DFT results

rock-salt AgCl, under an applied pressure of 2 GPa by GW (G0W0@PBE) → calculated band gap 2.11 eV [measured: AgCl (NaCl structure, Fm-3m) at ambient pressure: band gap 3.25 eV (indirect, at low temperature)]
cubic Li2S by HSE06+D3(BJ) → calculated band gap 4.34 eV